Simulation summary

bare rutile SnO₂(110), ordered monolayer of the phosphonic acid C12H24F3O3P (R-PO(OH)2 → RPO3H* + H*, R = 12,12,12-trifluorododecyl, H* on a surface anion), 2.33 molecules per nm², 1 per cell by rev-vdW-DF2 (remark: sensitive to the slab's thickness; protons moved, so the layer isn't quite the equation's product) => number of gauche bonds in the tails 0 per cell, mean number of bonds to the surface 2 per molecule, mean bond length from the molecule's O to the surface's Sn 2.06 Å
hydroxylated monoclinic ZrO2(-111), with 4.5 bridging OH per nm², ordered monolayer of the silanetriol C8H20O3Si (O-H* + R-Si(OH)3 → O-Si(OH)2R* + H2O, R = octyl), 2.25 molecules per nm², 1 per cell by rev-vdW-DF2 (remark: the silanes aren't cross-linked; protons moved, so the layer isn't quite the equation's product; includes a rearrangement of the surface) => number of gauche bonds in the tails 0 per cell, mean number of bonds to the surface 2 per molecule, bond length from the molecule's Si to the surface's O 1.64 Å, bond length from the molecule's O to the surface's Zr 2.21 Å